Calculated properties

| Formula | Symmetry | System | Functional | Remark | Result |
|---|---|---|---|---|---|
| TiSi | #62 | freestanding [010]-oriented nanowire, 0.85 nm in diameter,, periodic Ti7Si7 cell of 14 atoms, current parallel to the wire, at 300 K | RPBE on rescaled r2SCAN geometries | not checked against measurements | Sharvin conductance at a Fermi-level offset of -0.2 eV 3.17 G₀; Sharvin conductance at a Fermi-level offset of -0.1 eV 3.09 G₀; Sharvin conductance at a Fermi-level offset of +0.1 eV 3.27 G₀; Sharvin conductance at a Fermi-level offset of +0.2 eV 2.22 G₀ |
| amorphous phase of In-Ga-Zn-O with 2:1:1 cation stoichiometry | - | Ga atom (bonded to 4 O at 1.82 to 1.87 Å), quenched sample no. 5, free of defects | r2SCAN with semicore states | such values missed their lab check; a learned potential made the glass | ⁷¹Ga quadrupolar coupling constant C_Q -7.0 MHz |
| oxygen vacancy (V_O) close to the interface of arsenic-terminated In0.5Ga0.5As(001) with Al2O3 | - | 1.0 Å into the amorphous Al2O3 from interface 1, the upper As-terminated (001) face of In0.5Ga0.5As against Al2O3, total charge 0, reaction: the O vacancy + H2 → 2 H on its cations | r2SCAN | one path at one site in one model; the products have a lower arrangement; not checked against measurements | Ea,rev 1.30 eV; ΔE = E_final − E_initial -0.78 eV |
| gas-phase reaction [WOCl4]2 → 2 WOCl4 | - | - | CCSD(T)//PBE0-D3(BJ) | not checked against measurements | ΔH_298K of dissociation 45.2 kJ mol⁻¹ |
| wet-chemical oxidation of the Ge-H bond in GeH2(GeH3)-H (cluster model for Ge) with aqueous PAA (peracetic acid) | - | 3 additional explicit water molecules, 1 M etchant, single-step oxidation | r2SCAN-D4/SMD//B3LYP-D4 | this method missed its lab check; the change with temperature is unreliable; B3LYP-D4 and ωB97M-V disagree, so the saddle may be misplaced; ωB97M-V's barriers for Ge and SiGe are far above those from measured etch rates | log10 k (Eyring, per bond, k in s⁻¹, 80 °C, 1 M etchant) 1.5 |
| Si2Cl6(ads) → SiCl2SiCl3(ads) + Cl(ads) on Si-terminated C54-phase TiSi2(111) | - | - | rev-vdW-DF2 | this method missed its lab check | activation energy from the adsorbed reactant 0.41 eV; saddle-point energy with respect to the gaseous reactant -0.08 eV |
| Si | Fd-3m | ordered alloy with As on 1 of 32 Si sites, neutral Si31As cell of symmetry I-43m, in shear on (111) along [11-2], other stresses relaxed | r2SCAN | - | elastic strain energy per atom at a shear strain of 1.4% 0.5 meV per atom; elastic strain energy per atom at a shear strain of 3.5% 3.3 meV per atom; elastic strain energy per atom at a shear strain of 7% 12.6 meV per atom; elastic strain energy per atom at a shear strain of 10.5% 27.3 meV per atom; elastic strain energy per atom at a shear strain of 14% 48.2 meV per atom; elastic strain energy per atom at a shear strain of 17.5% 75.2 meV per atom |
| gas-phase dissociative ionization e⁻ + TaCl3(OiPr) → TaCl2(OiPr)⁺ + Cl + 2 e⁻ | - | - | PBE0-D3(BJ)//ωB97X-D3(BJ) | not checked against measurements | minimum energy thermochemically required for the reaction at 0 K 11.00 eV |